Calculated properties

Crystal & Space group & System & Functional & Remark & Mean electron effective mass [electron masses] \\
\hline
ordered In0.5Ga0.5Se & P-3m1 & - & r²SCAN+D3(BJ) & - & 0.12 \\
InGaSeTe & R3m & isolated sheet, 2 layers & r²SCAN+D3(BJ) & doubtful & 0.15 \\
Ba4S3O & Pm-3m & - & DFT (LDA) & - & 0.41 \\
Ti2Pt2GeSi & R3m & - & DFT (LDA) & - & 0.53 \\
ordered Mg0.25Zn0.75Se & P-43m & - & mBJ & - & 0.21 \\
Zn3CdTeSe3 & R3m & - & DFT-r2SCAN & - & 0.12 \\
rhombohedral BiI3 & - & isolated sheet, 1 layer & PBE+D3(BJ) & - & 0.37 \\
YAlO3 & R32 & - & DFT-PBE & - & 0.48 \\
ordered SnS1.5Se0.5 & Pm & isolated sheet, 2 layers & DFT (LDA) & - & 0.36 \\
Mg2Ge3O8 & C2/m & - & PBE+D3(BJ) & - & 0.32 \\
YSc2InN4 & I-4m2 & - & DFT-PBE & - & 0.31 \\
Rb2SnBr3I3 & Fmm2 & - & DFT-PBEsol & doubtful: the gap is so narrow that the bands may be inverted & 0.21 \\